Computed values

We ran PET-OMAD-S (machine-learned potential) on Ti2CSi [Pmmn] and found that its E_f is -0.7 eV/atom.

When WMg2GeO6 [R3] is calculated with mBJ, the orientationally averaged effective hole mass (harmonic average) is 2.242 m_e.

When Ba2ZrSnO6 [P4/mmm] (on the lattice of Ba2TiSnO6) is calculated with r2SCAN, the average nearest-neighbor distance is 2.194 Å and the average Zr-site bond length (6 nearest neighbors) is 2.044 Å.

We ran PBEsol on LiAsCr4O8 [I-4m2] (under biaxial strain of +0.5% in the (001) plane) and found that its computed band gap is 0.7 eV.